DFT results

- Zn4MnSe4S (Imm2): r²SCAN quadrupole coupling size (S) 4.48 MHz, highest NQR line (S) 2.33 MHz
- Eu2NI (R-3m): r²SCAN+rVV10 sizes of spin moments (with spin-orbit coupling, Eu) 6.63 μB, sizes of spin moments (with spin-orbit coupling, N) 0.23 μB, net spin moment (with spin-orbit coupling) 13.96 μB per formula unit